Simulation summary

| formula | symmetry | case | method | remark | result |
|---|---|---|---|---|---|
| (100) Y$_2$Sc$_2$CSb$_2$ surface | I4/mmm, tetragonal | 6.7 Å thick | r2SCAN | - | density of states within about 0.2 eV of the Fermi level 0.691 states/eV per atom |
| Ti$_6$ZnAs$_2$ | P$\bar{6}$2m, hexagonal | - | PBEsol | - | lowest optical phonon at the zone centre (negative if imaginary) 123.4 cm⁻¹ |
| CaHgI₂ | R3̄m | (112̄0) surface plane, 11.0 Å film | r²SCAN+SOC | doubtful: it includes the strain energy of another functional's geometry | surface energy 0.2 J/m² |
| (010) Cu$_2$CdGeS$_3$Te surface | Cm, monoclinic | 7.9 Å thick | GW (G0W0@r²SCAN) | - | calculated band gap 2.7 eV |